compound  symmetry  case  functional  remark  result  observed
LaYFe₂C₄  P1  2 + 2 superlattice  DFT-PBEsol  doubtful  density 6.429 g/cc; mean NN distance 1.842 Å; length of lattice vector a 3.736 Å; b-axis lattice constant 3.742 Å; cell length c 14.53 Å; mean Y–neighbor distance (14 nearest neighbors) 2.803 Å  -
Ta₂WTi  P4/mmm  -  DFT (r2SCAN)  -  density 14.31 g/cc; mean NN distance 2.796 Å; length of lattice vector a 3.236 Å; cell length c 6.577 Å; mean Ti–neighbor distance (14 nearest neighbors) 3.031 Å  -
SnPbO₂  Pm  1 + 1 superlattice  r²SCAN+rVV10  -  density 8.061 g/cc; mean NN distance 2.153 Å; length of lattice vector a 3.661 Å; b-axis lattice constant 3.417 Å; cell length c 5.896 Å; cell angle beta (conventional cell) 91.45 deg  -
MoWIrCo  P4/mmm  1 + 1 superlattice  DFT (r2SCAN)  -  density 15.83 g/cc; mean NN distance 2.692 Å; length of lattice vector a 3.807 Å; cell length c 7.684 Å; mean Mo–neighbor distance (12 nearest neighbors) 2.704 Å; mean W–neighbor distance (12 nearest neighbors) 2.696 Å  -
MgNb₂C  R3̄m  -  DFT (r2SCAN)  -  density 5.752 g/cc; mean NN distance 2.416 Å; length of lattice vector a 3.135 Å; cell length c 22.60 Å; mean Nb–neighbor distance (3 nearest neighbors) 2.178 Å  -
ordered Cr₂Al₀.₅Ga₀.₅  P4/nmm  2 + 2 superlattice  DFT (r2SCAN)  -  density 6.858 g/cc; mean NN distance 2.444 Å; length of lattice vector a 2.939 Å; cell length c 17.09 Å; mean Al–neighbor distance (14 nearest neighbors) 2.722 Å; mean Ga–neighbor distance (14 nearest neighbors) 2.706 Å  -
Sr₂AgHgBi₂  P3m1  1 + 1 superlattice  DFT-PBEsol  -  density 8.397 g/cc; mean NN distance 3.081 Å; length of lattice vector a 5.009 Å; mean Ag–neighbor distance (3 nearest neighbors) 2.914 Å; mean Hg–neighbor distance (3 nearest neighbors) 3.006 Å  -
Cu₂ScAlO₄  R3̄m  2 + 2 superlattice  DFT (r2SCAN)  -  density 4.805 g/cc; mean NN distance 1.889 Å; length of lattice vector a 3.031 Å; cell length c 68.54 Å; mean Al–neighbor distance (6 nearest neighbors) 1.974 Å; mean Sc–neighbor distance (6 nearest neighbors) 2.070 Å  -
ReMoS2SeTe  P3m1  1 + 1 superlattice  r²SCAN+D3(BJ)  -  density 7.736 g/cc; mean NN distance 2.472 Å; length of lattice vector a 3.243 Å; cell length c 13.03 Å; mean Mo–neighbor distance (6 nearest neighbors) 2.467 Å; mean Re–neighbor distance (6 nearest neighbors) 2.565 Å  -
CaLaTeSe  P4/mmm  3 + 3 superlattice  DFT (r2SCAN)  -  density 5.226 g/cc; mean NN distance 3.039 Å; length of lattice vector a 4.440 Å; cell length c 18.64 Å; mean Se–neighbor distance (6 nearest neighbors) 3.091 Å; mean Te–neighbor distance (6 nearest neighbors) 3.167 Å  -
Zr₂Cu₂SnSiP₂  P4̄m2  -  DFT (r2SCAN)  -  density 6.582 g/cc; mean NN distance 2.558 Å; length of lattice vector a 3.700 Å; cell length c 9.552 Å; mean Zr–neighbor distance (12 nearest neighbors) 2.938 Å  -
KRbBr₂F₂  Cmmm  1 + 1 superlattice  hybrid DFT (HSE06)  -  density 3.408 g/cc; mean NN distance 2.519 Å; length of lattice vector a 5.644 Å; b-axis lattice constant 19.74 Å; cell length c 5.640 Å; mean Rb–neighbor distance (5 nearest neighbors) 2.821 Å  -
NiIrGe2  Pmc21  1 + 1 superlattice  DFT (r2SCAN)  -  density 11.35 g/cc; mean NN distance 2.391 Å; length of lattice vector a 3.522 Å; b-axis lattice constant 6.030 Å; cell length c 5.460 Å; mean Ni–neighbor distance (10 nearest neighbors) 2.619 Å  -
AlB2-type ZrB₂  -  -  DFT (r2SCAN)  -  density 6.073 g/cc; mean NN distance 2.069 Å; length of lattice vector a 3.168 Å; cell length c 3.551 Å; mean Zr–neighbor distance (12 nearest neighbors) 2.549 Å  density 6.09 g/cm³ (hexagonal, from X-rays), a = 3.15, c = 3.53 Å (AlB2 type)
Y₂Pt₂NiPdIn₂  P3m1  2 + 2 superlattice  DFT (r2SCAN)  -  density 10.19 g/cc; mean NN distance 2.777 Å; length of lattice vector a 4.526 Å; cell length c 17.68 Å; mean Pd–neighbor distance (11 nearest neighbors) 2.949 Å; mean Ni–neighbor distance (11 nearest neighbors) 2.887 Å  -
Co₃Pt  P4/mmm  -  DFT-PBEsol  -  density 13.15 g/cc; mean NN distance 2.475 Å; length of lattice vector a 2.602 Å; cell length c 6.935 Å; mean Pt–neighbor distance (12 nearest neighbors) 2.619 Å  -
Hf₂Fe₃As₂  R3m  -  hybrid DFT (HSE06)  -  density 11.45 g/cc; mean NN distance 2.486 Å; length of lattice vector a 4.106 Å; cell length c 20.10 Å; mean Hf–neighbor distance (11 nearest neighbors) 2.692 Å  -
ZrMnGeC  P6̄m2  -  DFT-PBEsol  -  density 7.250 g/cc; mean NN distance 2.237 Å; length of lattice vector a 3.148 Å; cell length c 12.32 Å; mean Ge–neighbor distance (6 nearest neighbors) 2.705 Å  -
Mn₄Fe₂AlGa  Pmmm  2 + 2 superlattice  DFT-PBEsol  -  density 7.679 g/cc; mean NN distance 2.475 Å; length of lattice vector a 3.110 Å; b-axis lattice constant 3.858 Å; cell length c 15.43 Å; mean Ga–neighbor distance (12 nearest neighbors) 2.561 Å  -
KRbInCuCl₆  R3̄m  2 + 2 superlattice  DFT (r2SCAN)  -  density 3.362 g/cc; mean NN distance 2.704 Å; length of lattice vector a 7.116 Å; cell length c 34.84 Å; mean Rb–neighbor distance (12 nearest neighbors) 3.568 Å; mean K–neighbor distance (12 nearest neighbors) 3.547 Å  -
Cu4Sn2BiSb  P-6m2  2 + 2 superlattice  DFT (r2SCAN)  -  density 8.733 g/cc; mean NN distance 2.622 Å; length of lattice vector a 4.211 Å; cell length c 20.36 Å; mean Sb–neighbor distance (6 nearest neighbors) 2.734 Å; mean Bi–neighbor distance (6 nearest neighbors) 2.773 Å  -
Ga₂GeTe  R3̄m  -  DFT (r2SCAN)  -  density 6.434 g/cc; mean NN distance 2.743 Å; length of lattice vector a 3.945 Å; cell length c 19.52 Å; mean Ga–neighbor distance (6 nearest neighbors) 2.804 Å  -
MnCoFe₂  P4/mmm  1 + 1 superlattice  DFT-PBEsol  -  density 8.665 g/cc; mean NN distance 2.411 Å; length of lattice vector a 2.768 Å; cell length c 5.642 Å; mean Co–neighbor distance (8 nearest neighbors) 2.416 Å; mean Mn–neighbor distance (8 nearest neighbors) 2.409 Å  -
Sr₂AgPdAu₈  P6̄m2  2 + 2 superlattice  DFT (r2SCAN)  -  density 12.95 g/cc; mean NN distance 2.875 Å  -